{"formula": "BaCeO3", "sg": "R-3", "xc": "DFT-r2SCAN", "density ρ [g/cc]": 5.83, "energy relative to the most stable decomposition products [meV/atom]": 69, "cohesive energy of the solid [eV atom⁻¹]": 6.27, "measured": "BaCeO3 (tetragonal): density 6.363 g/cm³"}
{"formula": "MnO", "sg": "I-4m2", "xc": "DFT-r2SCAN", "calculated band-gap energy [eV]": 0.4, "measured": "MnO (Fm-3m): band gap 3.6 eV (298 K)"}
{"formula": "MgTeO4", "sg": "Cmmm", "case": "(010) surface", "xc": "DFT-r2SCAN", "γ_surf [J/m2]": 0.4}
{"formula": "BaSnIr2O6(0001)", "sg": "P63/m", "xc": "DFT-r2SCAN", "remark": "may be polar", "γ_surf [J/m2]": 1.2}
{"formula": "NaMg6GaS8", "sg": "Fm-3m", "xc": "r²SCANh", "net magnetization [μ_B/atom]": 0.0}
{"formula": "Pt4SnGe3Te4", "sg": "R3", "case": "temperature: 300, bands: hse06, carriers: holes, doping: 19", "xc": "AMSET without the carriers' screening of phonons (r²SCAN's bands fitted to HSE06's, with spin-orbit coupling)", "p-type carrier mobility at 300 K computed with AMSET [cm²/(V s)]": 1156, "AMSET hole mobility along the second-best axis at 300 K [cm²/(V s)]": 1101, "ratio of POP to total scattering rate for holes in the pristine crystal at T = 300 K [%]": 88, "intrinsic hole–polar-phonon scattering rate at 300 K [per ps]": 6.1, "hole mobility at p = 10¹⁹ cm⁻³ and 300 K (AMSET) [cm²/(V s)]": 728, "AMSET electrical conductivity at 300 K for a hole concentration of 10¹⁹ cm⁻³ [S/cm]": 1167}
{"formula": "MgCr2O(PO4)2", "sg": "Pnma", "xc": "r²SCAN+U", "bulk modulus [GPa]": 93}
{"formula": "wilkmanite (Ni3Se4)", "xc": "r²SCAN+rVV10", "net magnetization [μ_B/atom]": 0.1}